* Mg2Y (I4/mmm): DFT (LDA) (remark: without LO-TO splitting) maximum zone-center phonon frequency (no LO-TO splitting) 232 cm^-1
* ordered Zn0.4Hg0.6Te (I-4m2): DFT-r2SCAN (remark: without LO-TO splitting) maximum zone-center phonon frequency (no LO-TO splitting) 179 cm^-1
* AlMnPtRh (F-43m): DFT-r2SCAN mean atomic volume 14.1 Å³/atom
* Co3Ni2Pd (P-6m2), biaxially strained by -1.5% in the (11-20) plane, cell otherwise fixed: PET-OMat-S (machine-learned potential) (remark: without LO-TO splitting) maximum zone-center phonon frequency (no LO-TO splitting) 305 cm^-1
* PtS2 (R-3m), under biaxial strain of -3.6% in the (0001) plane: GW (G0W0 from PBE) calculated minimum vertical band gap 1.644 eV
* GeTi2 (I4/mcm): PET-MAD-S 1.6 (machine-learned potential) lowest q = 0 optical phonon frequency ν_opt (minus sign if imaginary) 91.41 cm^-1
* HfVB4 (Pmmm), 1 + 1 superlattice: DFT-r2SCAN mean atomic volume 8.9 Å³/atom
* Na2O2Pd (Cmc2_1): DFT-PBEsol formation energy -1.10 eV per atom